Computed values

triclinic Ga3Al3AsSb5 (P1), neutral As-on-Sb antisite defect (AsSb) (site 3 of 5), supercell size: 24 atoms, reference: pure elements / PBEsol (remark: doubtful: it includes the strain energy of another functional's geometry) / formation energy E_f -0.7 eV
hexagonal PbS (P63mc), neutral F at an interstitial site (F_i), 36-atom host supercell, Pb-rich regime / r2SCAN+rVV10 (remark: doubtful) / formation energy E_f -2.4 eV
AlB2-type CrB2, neutral B vacancy (VB), 24-atom host supercell, B-rich regime / PBEsol / formation energy E_f 0.1 eV
hexagonal Nb4VS8 (P63/mmc), neutral Nb vacancy (Vac_Nb) (site 2 of 2), supercell size: 26 atoms, reference: pure elements / PBEsol / formation energy E_f 5.4 eV
ε-Fe2N-type W2C, neutral C vacancy (VC) (site 2 of 2), 27-atom host supercell, W-rich regime / PET-MAD-S 1.6 (machine-learned potential) / formation energy E_f 0.6 eV
orthorhombic Cs2HgGeCl6 (Amm2), neutral Cu at an interstitial site (Cu_i), supercell size: 30 atoms, reference: pure elements / PBEsol / formation energy E_f 1.6 eV
trigonal ordered InSe0.75S0.25 (P3m1), neutral S vacancy (VS), supercell size: 32 atoms, reference: pure elements / PET-OMAD-S+D3(BJ) (machine-learned potential) / formation energy E_f 2.7 eV
monoclinic Hf3SSe5 (Cm), neutral Se vacancy (VSe) (site 1 of 5), supercell size: 27 atoms, reference: pure elements / optB88-vdW (remark: doubtful: it includes the strain energy of another functional's geometry) / formation energy E_f 3.6 eV